Simulation summary

* full-Heusler MnPd$_{2}$Sn, (111)-oriented surface, Mn termination above Pd and, on the other side, Pd termination above Sn: DFT (r2SCAN) mean surface energy 1.29 J/m², mean tensile surface stress averaged over directions 1.0 N/m
* intermetallic Ba$_{5}$Ga$_{2}$Al$_{3}$Sn in P$\bar{6}$m2, hexagonal, (10$\bar{1}$0)-oriented surface, 2 Ba termination above 2 Al and, on the other side, Al termination above Ba$_{2}$Sn: DFT (r2SCAN) mean surface energy 0.67 J/m², mean tensile surface stress averaged over directions 0.5 N/m
* CaYRh2Ga in Imm2, (011) surface, ending in Y over Rh and, on the other side, ending in Ca over Rh: DFT (r2SCAN) mean surface energy 1.28 J/m², mean tensile surface stress averaged over directions 1.1 N/m
* intermetallic BaCuSn$_{2}$ in Cmcm, orthorhombic, (010)-oriented surface, half a plane of Ba termination above Cu and, on the other side, half a plane of Ba termination above Sn: DFT (r2SCAN) mean surface energy 0.84 J/m², mean tensile surface stress averaged over directions 0.1 N/m
* N$_{11}$Si$_{6}$Y$_{3}$ in P4bm, tetragonal, (110)-oriented surface, Y$_{2}$Si$_{2}$N$_{4}$ termination above 2 N and, on the other side, 2 N termination above 2 Si: DFT (r2SCAN) mean surface energy 2.44 J/m², mean tensile surface stress averaged over directions -0.3 N/m
* Ca2Si5N8 in Cc, (110) surface, ending in SiN (out of SiN2) over N and, on the other side, ending in N (out of SiN2) over Si: DFT (r2SCAN) mean surface energy 1.83 J/m², filled surface states above valence top 0.29 eV, empty surface states below conduction bottom 0.88 eV, mean tensile surface stress averaged over directions 0.1 N/m
* intermetallic Cr$_{3}$Co in Pm$\bar{3}$n, cubic, (110)-oriented surface, half a plane of Cr termination above Cr and Co: DFT (r2SCAN) mean surface energy 2.67 J/m², mean tensile surface stress averaged over directions -0.4 N/m
* In$_{5}$Sb$_{3}$SnTe in P1, triclinic, (1$\bar{1}$1)-oriented surface, 3 In (out of 5 In) termination above SnSb$_{3}$Te and, on the other side, 2 In (out of 5 In) termination above SnSb$_{3}$Te: r2SCAN+rVV10 mean surface energy 0.73 J/m², mean tensile surface stress averaged over directions 1.0 N/m
* thorium gold silicide ThAuSi in P$\bar{6}$m2, hexagonal, (10$\bar{1}$1)-oriented surface, Au termination above Th and, on the other side, Si termination above Th: DFT (r2SCAN) mean surface energy 1.25 J/m², mean tensile surface stress averaged over directions 0.7 N/m
* strontium niobium oxide Sr$_{3}$Nb$_{4}$O$_{12}$ in Im$\bar{3}$, cubic, (211)-oriented surface, O (out of SrNb$_{2}$O$_{2}$) termination above O (out of 3 O) and O and, on the other side, 2 O (out of 3 O) termination above SrNb$_{2}$O (out of SrNb$_{2}$O$_{2}$) and 3 O: DFT (r2SCAN) mean surface energy 1.46 J/m², mean tensile surface stress averaged over directions 0.4 N/m
* Cu2InO4 in I41/a, (110) surface, ending in O over 2 Cu and, on the other side, ending in O over In: DFT (r2SCAN) mean surface energy 1.39 J/m², mean tensile surface stress averaged over directions 1.9 N/m
* intermetallic Mg$_{4}$Pd$_{3}$Au in R$\bar{3}$m, rhombohedral, (0001)-oriented surface, Au termination above Mg and, on the other side, Mg termination above Pd and Mg: DFT (r2SCAN) mean surface energy 1.22 J/m², mean tensile surface stress averaged over directions 0.9 N/m
* Cu$_{2}$O$_{7}$PV in Cm, monoclinic, (001)-oriented surface, half a plane of Cu termination above 2 O and, on the other side, half a plane of Cu termination above 3 O: DFT (r2SCAN) mean surface energy 0.58 J/m², mean tensile surface stress averaged over directions -0.9 N/m
* intermetallic MnNi$_{2}$Al$_{3}$ in P4/mmm, tetragonal, (100)-oriented surface, MnNi$_{2}$ termination above 3 Al and, on the other side, 3 Al termination above MnNi$_{2}$: DFT (r2SCAN) mean surface energy 2.31 J/m², mean tensile surface stress averaged over directions 2.2 N/m
* yttrium aluminum germanide YAl$_{2}$Ge$_{2}$ in P$\bar{3}$m1, trigonal, (10$\bar{1}$0)-oriented surface, Y termination above AlGe and, on the other side, AlGe termination above AlGe: DFT (r2SCAN) mean surface energy 0.98 J/m², mean tensile surface stress averaged over directions 0.7 N/m
* hP16-B$_{3}$W, (0001)-oriented surface, 3 B termination above W and, on the other side, W termination above 3 B: DFT (r2SCAN) mean surface energy 4.13 J/m², mean tensile surface stress averaged over directions 0.6 N/m
* η-Fe$_{3}$NNb$_{3}$, (100)-oriented surface, 4 Nb termination above Nb and, on the other side, Nb termination above 2 Fe: DFT (r2SCAN) mean surface energy 2.90 J/m², mean tensile surface stress averaged over directions 1.4 N/m
* hexagonal PtSn, (0001)-oriented surface, Pt termination above Sn and, on the other side, Sn termination above Pt: DFT (r2SCAN) mean surface energy 1.74 J/m², mean tensile surface stress averaged over directions 0.3 N/m
* intermetallic YNiGa$_{4}$ in Cmcm, orthorhombic, (010)-oriented surface, 2 Ga termination above Ga and, on the other side, Ga termination above Y: DFT (r2SCAN) mean surface energy 1.21 J/m², mean tensile surface stress averaged over directions 1.1 N/m
* intermetallic Ca$_{2}$Ni$_{7}$ in R$\bar{3}$m, rhombohedral, (10$\bar{1}$1)-oriented surface, Ca termination above Ni, Ca and Ni and, on the other side, Ni termination above Ca: DFT (r2SCAN) mean surface energy 1.55 J/m², mean tensile surface stress averaged over directions 1.9 N/m
* CaRuZn in Imma, (101) surface, ending in RuZn2 over Ca and, on the other side, ending in Ca over Ru: DFT (r2SCAN) mean surface energy 1.31 J/m², mean tensile surface stress averaged over directions 0.8 N/m
* uranium chromium phosphide UCr$_{5}$P$_{3}$ in P2$_{1}$/m, monoclinic, (001)-oriented surface, 2 Cr termination above P and, on the other side, U termination above Cr: DFT (r2SCAN) mean surface energy 1.64 J/m², mean tensile surface stress averaged over directions -0.9 N/m
* palladium phosphide PdP$_{3}$ in Im$\bar{3}$, cubic, (211)-oriented surface, P termination above P and 2 Pd and, on the other side, P termination above P, P and Pd$_{2}$P$_{2}$: DFT (r2SCAN) mean surface energy 0.89 J/m², mean tensile surface stress averaged over directions 0.8 N/m
* titanium ruthenium arsenide Ti$_{2}$Ru$_{3}$As$_{2}$ in R3m, rhombohedral, (01$\bar{1}$2)-oriented surface, Ru termination above 2 Ti and, on the other side, As termination above As and 2 Ru: DFT (r2SCAN) mean surface energy 2.04 J/m², mean tensile surface stress averaged over directions 0.7 N/m